DFT results

Task: estimate the HSE06 with spin–orbit coupling result for the InGaAs (In content 37.5%)/In0.5Al0.125Ga0.375As0.8125Sb0.1875 heterojunction, strained to InP (001).
Answer: E_c(second layer) - E_c(first layer) 0.165 eV, E_v(first layer) - E_v(second layer) -0.115 eV, calculated band gap of the first layer 0.602 eV and calculated band gap of the second layer 0.651 eV

Task: estimate the HSE06 with spin–orbit coupling result for In0.4375Ga0.5625As0.625Sb0.375/In0.5Al0.5As0.3125P0.6875 on InP(001).
Answer: E_c(second layer) - E_c(first layer) 0.516 eV, E_v(first layer) - E_v(second layer) 0.891 eV, calculated band gap of the first layer 0.404 eV and calculated band gap of the second layer 1.81 eV

Q: What does a dielectric-dependent hybrid with spin–orbit coupling give for β-In0.25Ga1.75O3/β-Ga2O3 on β-Ga2O3(−201)?
A: The E_c(second layer) - E_c(first layer) is 0.0345 eV, the calculated band gap of the first layer is 4.87 eV and the calculated band gap of the second layer is 5.05 eV.

Q: What does HSE06 with spin–orbit coupling give for the In0.25Al0.5625Ga0.1875Sb/InAs heterojunction, strained to Al0.875Ga0.125Sb (001)?
A: The E_c(second layer) - E_c(first layer) is -1.38 eV, the E_v(first layer) - E_v(second layer) is 0.368 eV, the calculated band gap of the first layer is 1.20 eV and the calculated band gap of the second layer is 0.187 eV.

Task: estimate the HSE06 with spin–orbit coupling result for the AlGaSb (Al content 56.25%)/InP heterojunction, strained to InAs0.625P0.375 (001).
Answer: E_c(second layer) - E_c(first layer) -0.788 eV, E_v(first layer) - E_v(second layer) 0.801 eV, calculated band gap of the first layer 1.14 eV and calculated band gap of the second layer 1.15 eV

Q: What does HSE06 with spin–orbit coupling give for the In0.375Al0.0625Ga0.5625As0.3125P0.6875/AlAsP (P content 56.25%) heterojunction, strained to AlAs0.3125P0.6875 (110)?
A: The E_c(second layer) - E_c(first layer) is -0.215 eV, the E_v(first layer) - E_v(second layer) is 0.644 eV, the calculated band gap of the first layer is 1.59 eV and the calculated band gap of the second layer is 2.02 eV.

Task: estimate the HSE06 with spin–orbit coupling result for the GaAsSb (Sb content 68.75%)/AlAsSb (Sb content 56.25%) heterojunction, strained to InP (110).
Answer: E_c(second layer) - E_c(first layer) 0.129 eV, E_v(first layer) - E_v(second layer) 0.577 eV, calculated band gap of the first layer 0.693 eV and calculated band gap of the second layer 1.40 eV

Task: estimate the HSE06 with spin–orbit coupling result for the GaAs/In0.25Al0.0625Ga0.6875As heterojunction, strained to In0.25Al0.0625Ga0.6875As (001).
Answer: E_c(second layer) - E_c(first layer) -0.131 eV, E_v(first layer) - E_v(second layer) 0.0971 eV, calculated band gap of the first layer 1.02 eV and calculated band gap of the second layer 0.991 eV

Q: What does HSE06 with spin–orbit coupling give for Si0.53125Ge0.46875/Ge on Ge(001)?
A: The E_c(second layer) - E_c(first layer) is 0.373 eV, the E_v(first layer) - E_v(second layer) is -0.303 eV, the calculated band gap of the first layer is 0.646 eV and the calculated band gap of the second layer is 0.716 eV.

Q: What does HSE06 with spin–orbit coupling give for the InGaAs (In content 25%)/GaAsP (P content 12.5%) heterojunction, strained to GaAs (001)?
A: The E_c(second layer) - E_c(first layer) is 0.303 eV, the E_v(first layer) - E_v(second layer) is 0.148 eV, the calculated band gap of the first layer is 0.950 eV and the calculated band gap of the second layer is 1.40 eV.

Q: What does a dielectric-dependent hybrid with spin–orbit coupling give for the NaNbO3/NaSbO3 heterojunction, strained to NaNbO3 (001) (remark: this method failed a lab check: barrier for electrons)?
A: The E_c(second layer) - E_c(first layer) is -0.667 eV.

Task: estimate the HSE06 with spin–orbit coupling result for the In0.1875Al0.125Ga0.6875As/In0.1875Al0.8125As0.8125P0.1875 heterojunction, strained to GaAs (001).
Answer: E_c(second layer) - E_c(first layer) 0.192 eV, E_v(first layer) - E_v(second layer) 0.478 eV, calculated band gap of the first layer 1.23 eV and calculated band gap of the second layer 1.90 eV

Task: estimate the a dielectric-dependent hybrid with spin–orbit coupling result for the β-Al0.5In0.25Ga1.25O3/β-(In0.125Ga0.875)2O3 heterojunction, strained to β-Al0.5In0.25Ga1.25O3 (001).
Answer: E_c(second layer) - E_c(first layer) -0.329 eV, calculated band gap of the first layer 5.11 eV and calculated band gap of the second layer 4.83 eV

Task: estimate the HSE06 with spin–orbit coupling result for the InAs/GaAsSb (Sb content 87.5%) heterojunction, strained to InAs (001).
Answer: E_c(second layer) - E_c(first layer) 0.730 eV, E_v(first layer) - E_v(second layer) -0.542 eV, calculated band gap of the first layer 0.300 eV and calculated band gap of the second layer 0.487 eV

Task: estimate the HSE06 with spin–orbit coupling result for the GaAsP (P content 87.5%)/InGaP (In content 12.5%) heterojunction, strained to GaAs (001).
Answer: E_c(second layer) - E_c(first layer) 0.0507 eV, E_v(first layer) - E_v(second layer) 0.0810 eV, calculated band gap of the first layer 1.61 eV and calculated band gap of the second layer 1.75 eV

Task: estimate the HSE06 with spin–orbit coupling result for the In0.1875Al0.5625Ga0.25Sb/Al0.5625Ga0.4375As0.375Sb0.625 heterojunction, strained to GaSb (110).
Answer: E_c(second layer) - E_c(first layer) -0.325 eV, E_v(first layer) - E_v(second layer) 0.228 eV, calculated band gap of the first layer 1.07 eV and calculated band gap of the second layer 0.973 eV

Task: estimate the HSE06 with spin–orbit coupling result for the InAlAs (In content 31.25%)/GaAs heterojunction, strained to GaAs (001).
Answer: E_c(second layer) - E_c(first layer) -0.205 eV, E_v(first layer) - E_v(second layer) -0.245 eV, calculated band gap of the first layer 1.75 eV and calculated band gap of the second layer 1.30 eV

Task: estimate the HSE06 with spin–orbit coupling result for the Al0.75Ga0.25As0.9375P0.0625/InAlAs (In content 12.5%) heterojunction, strained to GaAs (001).
Answer: E_c(second layer) - E_c(first layer) -0.0895 eV, E_v(first layer) - E_v(second layer) -0.0105 eV, calculated band gap of the first layer 1.97 eV and calculated band gap of the second layer 1.87 eV

Q: What does HSE06 with spin–orbit coupling give for the CdS0.25Se0.0625Te0.6875/CdTe heterojunction, strained to CdTe (001)?
A: The E_c(second layer) - E_c(first layer) is 0.290 eV, the E_v(first layer) - E_v(second layer) is -0.107 eV, the calculated band gap of the first layer is 1.08 eV and the calculated band gap of the second layer is 1.27 eV.

Task: estimate the HSE06 with spin–orbit coupling result for InAs/In0.4375Ga0.5625As on In0.8125Ga0.1875As(001).
Answer: E_c(second layer) - E_c(first layer) 0.116 eV, E_v(first layer) - E_v(second layer) -0.0588 eV, calculated band gap of the first layer 0.313 eV and calculated band gap of the second layer 0.370 eV

Task: estimate the HSE06 with spin–orbit coupling result for the InSb/InAsSb (Sb content 81.25%) heterojunction, strained to InSb (001) (remark: a layer has next to no gap).
Answer: E_c(second layer) - E_c(first layer) -0.225 eV, E_v(first layer) - E_v(second layer) 0.0178 eV, calculated band gap of the first layer 0.0771 eV and calculated band gap of the second layer -0.130 eV

Q: What does a dielectric-dependent hybrid with spin–orbit coupling give for the β-(Al0.125Ga0.875)2O3/β-(In0.125Ga0.875)2O3 heterojunction, strained to β-Ga2O3 (001)?
A: The E_c(second layer) - E_c(first layer) is -0.361 eV, the calculated band gap of the first layer is 5.23 eV and the calculated band gap of the second layer is 4.86 eV.

Q: What does a dielectric-dependent hybrid with spin–orbit coupling give for the Ba0.5Pb0.5ZrO3/Sr0.5Pb0.5HfO3 heterojunction, strained to Sr0.5Pb0.5HfO3 (001) (remark: this method failed a lab check: barrier for electrons)?
A: The E_c(second layer) - E_c(first layer) is 0.250 eV.

Task: estimate the HSE06 with spin–orbit coupling result for the CdSeTe (Te content 87.5%)/Hg0.5Mg0.5S0.125Se0.125Te0.75 heterojunction, strained to CdTe (001).
Answer: E_c(second layer) - E_c(first layer) -0.165 eV, E_v(first layer) - E_v(second layer) 0.0581 eV, calculated band gap of the first layer 1.14 eV and calculated band gap of the second layer 1.03 eV